DFT results

r2SCAN with independent particles and HSE06's gap predicts that InCdSbTe (R3m) has a spread of the onset of absorption between polarisations of 0.16 eV, an electronic permittivity by independent particles of 9.77, a limiting solar efficiency of a film 500 nm thick of 28.8 % and an absorption coefficient at 589 nm of 9.78 per μm.
r²SCAN gives the (211) surface of La2Pd2Al (Immm) a work function of 3.19 eV.
r2SCAN+U with the gap of HSE06, with independent particles predicts that YCu3O2(SeO3)2Cl (Pmmn) has a film's extinction coefficient k at 193 nm of 0.43 and a film's refractive index n at 193 nm of 2.20.
r²SCAN predicts that Sc6SeS5 (C2/m) has a formation energy of -2.06 eV per atom.
r²SCAN predicts that Nd2Ta2O7Cl2 (C2/m) has a lattice thermal conductivity along a at 300 K by the Boltzmann equation in r2SCAN of 4.38 W/(m K), a lattice thermal conductivity along b at 300 K by the Boltzmann equation in r2SCAN of 10.80 W/(m K), a lattice thermal conductivity along c at 300 K by the Boltzmann equation in r2SCAN of 4.45 W/(m K), a free path beyond which half of the heat is carried at 300 K by the Boltzmann equation in r2SCAN of 28.0 nm, a mean lattice thermal conductivity with one isotope of each element at 300 K by the Boltzmann equation in r2SCAN of 6.48 W/(m K) and a share of the heat-carrying phonons' scattering that is by four-phonon collisions at 300 K by the Boltzmann equation in r2SCAN of 5.0 %.
r²SCAN predicts that Al4CdAs4S (11-20) (R3m) has an ionization energy of 5.68 eV.
r²SCAN gives Os4Sc3Pa (110) (Im-3m) a surface energy of 2.16 J/m².
r2SCAN+rVV10 predicts that Pb3CaTe4 (R-3m) has an electron mass in the lightest direction of 0.20 mₑ, an electron mass in the heaviest direction of 1.07 mₑ, an electrons' distance to the next band at their edge of 0.39 eV, an electrons' least distance to the next band, among the states near their edge of 0.32 eV, a distance from the electrons' edge to the other spin's of 0.00 eV and a hole mass in the lightest direction of 0.15 mₑ.
r2SCANh gives pyrochlore Bi2Sn2O7 (Fd-3m) (remark: without LO-TO splitting) a highest zone-center phonon of 730 cm⁻¹.
r²SCAN predicts that Pd6Te (10-17) (R-3m) has a work function of 4.86 eV.
r2SCANh gives Rb2Ge2S5 (C2/c) an electronic permittivity of 3.51, a lowest optical vibration at Γ of 21 cm⁻¹ and a highest vibration at Γ, with the longitudinal shift of 482 cm⁻¹.
r²SCAN gives CoFe4 (I4/mmm) a computed band gap of 0.00 eV.